Computed values

| Formula | Symmetry | Case | Theory | Remark | Ionization energy [eV] |
|---|---|---|---|---|---|
| (11-20) Ca3MoO6 surface | R-3 | terminated by O (out of CaO2) over 2 Ca, from the bulk band edges | DFT (r2SCAN) | - | 5.09 |
| Sr3GaP3 | Cmce | (201) surface, ending in Sr over P, Sr, P, Ga, Sr, P and Sr, from the bulk band edges | hybrid DFT (HSE06) | - | 3.54 |
| BaSr2GaO4F | I4/mcm | (100) surface, ending in Sr over 2 O, from the bulk band edges | hybrid DFT (HSE06) | - | 5.20 |
| (100) BaTa2O6 surface | Pmma | terminated by half a layer of BaO over O, from the bulk band edges | hybrid DFT (HSE06) | - | 6.44 |
| (001) Sr2FeTaO6 surface | P21/c | terminated by 2 O over FeTa, from the bulk band edges | r²SCAN+U | - | 6.39 |
| (011) CuInTeS surface | I212121 | terminated by half a layer of S over Cu, from the bulk band edges | hybrid DFT (HSE06) | - | 5.49 |
| (10-11) SrZnPdF6 surface | P312 | terminated by F over F and Zn, from the bulk band edges | hybrid DFT (HSE06) | - | 8.15 |
| (100) orthorhombic SrHfO3 surface | Pnma | terminated by 2 O over SrO, from the bulk band edges | hybrid DFT (HSE06) | - | 7.30 |
| BaTi2O5 | C2 | (100) surface, ending in O over Ba, from the bulk band edges | hybrid DFT (HSE06) | - | 6.95 |
| (001) C7H7KO6S surface | P-1 | terminated by 2 O over K, from the bulk band edges | hybrid DFT (HSE06) | - | 6.85 |
| (011) YScO3 surface | Ibca | terminated by O over YO, from the bulk band edges | hybrid DFT (HSE06) | - | 6.18 |
| (100) BaCuScS3 surface | Cmcm | terminated by BaCuScS3 over BaCuScS3, from the bulk band edges | hybrid DFT (HSE06) | - | 4.52 |
| (0001) KLuS2 surface | R-3m | terminated by half a layer of K over S, from the bulk band edges | hybrid DFT (HSE06) | The ionisation energy lies outside the usual range, so it may be wrong | 2.17 |
| (110) α-PbO2-type MgF2 surface | - | terminated by F over Mg, from the bulk band edges | DFT (r2SCAN) | - | 9.17 |
| (10-4) Ba2GeTe2S2 surface | P21/m | terminated by Ba0.5Te0.5 (out of Ba2GeTe2S2) over half a layer of Ba2GeTe2S2, Ba1.5GeTe1.5S2 (out of Ba2GeTe2S2) and Ba2GeTe2S2, from the bulk band edges | hybrid DFT (HSE06) | - | 3.73 |
| (011) SeO2 surface | P212121 | terminated by O over Se, O and O, from the bulk band edges | hybrid DFT (HSE06) | - | 8.11 |
| (100) ZrSnGe2O7 surface | C2 | terminated by O over half a layer of O, Ge, half a layer of O and ZrSnO, from the bulk band edges | hybrid DFT (HSE06) | - | 6.20 |
| (010) Mg2MnTe3 surface | Cc | terminated by MgMnTe2 over MgMnTe2, from the bulk band edges | r²SCAN+rVV10 | - | 5.97 |
| (001) CuNb3O8 surface | P21/c | terminated by O over O, from the bulk band edges | DFT (r2SCAN) | - | 6.59 |
| (100) Mn2TiO4 surface | P4322 | terminated by half a layer of O over Mn3Ti, from the bulk band edges | r²SCAN+U | - | 5.16 |
| (102) BaUO4 surface | Pbcm | terminated by O over O and 2 O, from the bulk band edges | DFT (r2SCAN) | - | 6.23 |
| (20-3) SnC2O4 surface | C2/c | terminated by O over C, from the bulk band edges | hybrid DFT (HSE06) | - | 7.19 |
| RhSi3P3 | P21 | (100) surface, ending in half a plane of Si over P, P, Si and Si, from the bulk band edges | DFT (r2SCAN) | - | 5.50 |
| K2CuF4 | Cmce | (100) surface, ending in F over K, from the bulk band edges | DFT (r2SCAN) | - | 4.18 |